Computed values

PBE+D3(BJ) predicts that a neutral vacancy on the Mg sublattice (site 1 of 2) in Mg₂GeSiN₄ (#4) (supercell size: 32 atoms, reference: pure elements) (remark: doubtful: it includes the strain energy of another functional's geometry) has a defect formation enthalpy ΔH_f of 6.80 eV. PET-OMat-S (machine-learned potential) predicts that a freestanding sheet of ZrTiSeSO₄ (remark: doubtful: the cell and its end members may not have kept one structure) has a mixing energy relative to isostructural ZrTiSeS₅ and ZrTiSeO₅ sheets of -93.47 meV per atom. PBE+D3(BJ) gives neutral H at an interstitial site in NiAs-type SnCu (32-site supercell) a N(E) within ~0.4 eV of E_F of 0.305 states/eV per atom. PET-OMat-S (machine-learned potential) gives the (0001) surface of Cu4Al (R-3m) (10.4 Å film) a surface formation energy of 1.44 J m⁻². DFT (PBEsol) gives nickel cobalt sulfide (NiCo₂S₄) (#227) a unit cell dimension a of 9.196 Å. In experiments on it, a = 9.384 Å (spinel). DFT (PBE) gives Sb₄As₂PNF₂ (#8) an average nearest-neighbor distance around P (CN = 3) of 2.583 Å and an average nearest-neighbor distance around N (CN = 3) of 2.174 Å. DFT (PBE) gives the (001) surface plane of germanium (Ge) (#96) (H-terminated 3.6 Å slab) a CBM depth below vacuum of 3.06 eV. PBE+D3(BJ) gives a freestanding sheet of platinum(IV) sulfide (PtS₂) (#164) (3 layers thick) an average nearest-neighbor distance ⟨d_NN⟩ of 2.389 Å, a thickness between the outermost atoms of 11.92 Å and an average interlayer spacing of 4.734 Å. RPBE gives the (010) surface of CoNiGe2 (Pmn21) (21.3 Å film) a work function of 4.51 eV. DFT (PBEsol) predicts that a neutral vacancy on the Sn sublattice (site 1 of 3) in SnSiGe₂ (#6) (24-site supercell) has a N(E) within ~0.4 eV of E_F of 0.228 states/eV per atom. SevenNet-0 (machine-learned potential) gives neutral O at an interstitial site in PbCdSSe (#160) (supercell size: 28 atoms, reference: pure elements) a defect formation enthalpy ΔH_f of -0.71 eV. DFT (PBEsol) predicts that a (10-10) surface slab of tantalum mononitride (TaN) (t ≈ 8 Å, outermost Ta atoms replaced with Zr) has an average nearest-neighbor distance ⟨d_NN⟩ of 2.165 Å, a thickness between the outermost atoms of 6.619 Å and a substituent–host NN distance in the slab of 2.177 Å. PET-OMat-S (machine-learned potential) predicts that a freestanding sheet of tungsten disulphide (WS₂) (#31) (1L nanosheet) (remark: doubtful: it includes the strain energy of another functional's geometry) has an E_f of -0.65 eV per atom. DFT (PBEsol) predicts that the (010) surface plane of Al₃NPSb (#8) (t_film = 5.4 Å) has a valence band maximum below the vacuum level of 5.05 eV. PBEsol+D3 predicts that the (110) surface plane of lithium metasilicate (Li₂SiO₃) (#36) (t_film = 14.0 Å) has a valence band maximum below the vacuum level of 5.70 eV. DFT (PBE) gives a neutral vacancy on the Al sublattice (site 1 of 3) in InAl₅ (#12) (36-site supercell) a N(E) within ~0.4 eV of E_F of 0.432 states/eV per atom. DFT (PBE) predicts that the (001) surface of HfTiO4 (C2/m) (6.5 Å film) has a surface formation energy of 0.46 J m⁻². PET-OMAD-S+D3(BJ) (machine-learned potential) gives a freestanding sheet of Hf₂ZrS₄Se₂ (#12) (2 layers thick) an energy of cleavage of 0.72 J m⁻². r²SCAN+rVV10 gives a neutral Ge antisite on the Si site (site 1 of 3) in GeSi₇ (#146) (in the silicon-rich limit, using a cell of 32 atoms) (remark: doubtful: it includes the strain energy of another functional's geometry) a defect formation enthalpy ΔH_f of -1.44 eV. r2SCAN meta-GGA predicts that a freestanding sheet of NbMoS₄ (#8) (1L nanosheet) has a work function of 6.19 eV. PET-OMat-S (machine-learned potential) gives NbMo (#221) an E_f of -0.09 eV per atom. DFT (PBE) predicts that the (110) surface plane of tetragonal silicon disulfide (#122) (t_film = 13.6 Å) has a valence band maximum below the vacuum level of 6.73 eV. TPSS predicts that a neutral Al-on-Pd antisite in δ-Pd2Al3 (P-3m1) (30-atom cell) has a N(E) within ~0.4 eV of E_F of 0.217 states/eV per atom. RPBE predicts that Ti substituting for Ta (site 2 of 2) in TaNbP₂ (#8) (Ti doping level: 16.7%) has a calculated HOMO-LUMO gap of 0.000 eV.